DFT results

TiPtSeSTe2 (P1, No. 1) by r2SCAN+rVV10 → average distance from S to its 3 nearest neighbors 2.418 Å